crystal  case  theory  remark  ΔBE(Ga 2p) vs. the interior average of defect-free GaN [eV]
Al2O3 on GaN(0001)  Ga atom (bonded to 4 N at 1.85 to 1.98 Å; 3.1 Å from the defect's centre; 4.2 Å into the GaN from the interface at the N face (000-1) of GaN) at a Ga vacancy (charge -2; spin moment 1 μB; 4.2 Å into the GaN from the interface at the N face (000-1) of GaN) in a stack  PBEsol ΔSCF on HSE06 geometries  atoms' shifts narrowly missed their lab check; one small model of the interface; the glass has partly ordered; the mean of any spin-split line  -1.03